Computed values

| Compound | Symmetry | Functional | Magnetic moment per atom [Bohr magnetons per atom] |
|---|---|---|---|
| Sc₂SiI₂ | R-3m, rhombohedral | HSE06+D3 | 0.00 |